Computed values

BiCdO$_2$Br (space group Cmcm)
functional: DFT-HSE06
formation energy: -1.08 eV/atom

GaO (gallium oxide) (space group Cmc2$_1$)
functional: r2SCAN+rVV10 with independent particles and HSE06's gap, at 589 nm
birefringence at 589 nm, if that lies below the direct gap: 0.233
refractive index at 589 nm, if that lies below the direct gap: 2.03

wurtzite-stannite Cu2CdGeS4 (space group Pmn21)
functional: r2SCAN+rVV10
density: 4.68 g/cm³
energy above competing phases: -4 meV/atom
cohesive energy: 3.76 eV/atom
expt.: density = 4.6 g/cm³ (orthorhombic, from X-ray cell)

ThMn$_4$As$_4$ (thorium manganese arsenide) (space group P2/m)
functional: DFT-r2SCAN
volume: 23.6 Å³/atom

Ti₂KCO₂ (space group P-3m1)
functional: DFT-r2SCAN
energy above competing phases: 48 meV/atom
states at Fermi level: 0.22 per eV per atom

CeTiO$_4$ (cerium titanium oxide) (space group I4$_1$/amd)
functional: the Bethe-Salpeter equation (on r2SCAN's bands)
binding energy of the lowest singlet exciton by the Bethe-Salpeter equation: 0.639 eV
height of the first bright exciton above the lowest singlet: 8 meV
total oscillator strength of the first bright exciton: 1.63 per nm³
best-polarised oscillator strength of the first bright exciton: 2.4 per nm³
height of the lowest singlet exciton above the lowest triplet: 44.1 meV

NbP5O15 (space group C2)
functional: DFT-r2SCAN
remark: without LO-TO splitting
highest zone-center phonon frequency: 1377 cm-1

Hg(SeCN)2 (space group P21/c)
functional: r2SCAN+D4
density: 4.54 g/cm³
energy above competing phases: 459 meV/atom

TlCuI$_2$ (thallium copper iodide) (space group I$\bar{4}$m2)
functional: DFT-HSE06
computed band gap: 2.46 eV

NaPb$_2$BiS$_4$ (sodium lead bismuth sulfide) (space group P4/nmm)
functional: DFT-HSE06
computed band gap: 0.00 eV

Pd3Tl2S2 (space group R-3m)
functional: PET-OMAD, Reuss's bound at 300 K (on a structure that the potential relaxed and DFT didn't)
Reuss bulk modulus at 300 K by a learned potential: 51 GPa

TlIn2Cl3 (space group Cmcm)
functional: DFT-r2SCAN
mean electron effective mass: 0.36 m_e

AuAsTe$_4$ (space group C2/m)
functional: DFT-PBEsol
formation energy: -0.04 eV/atom

chalcopyrite CdSnP$_2$
functional: r2SCAN+rVV10
volume: 25.2 Å³/atom

Rb$_2$OTe (space group Cmc2$_1$)
functional: DFT-HSE06
computed band gap: 3.06 eV

CaPt$_2$Si (calcium platinum silicide) (space group I4/mcm)
functional: DFT-r2SCAN
formation energy: -0.74 eV/atom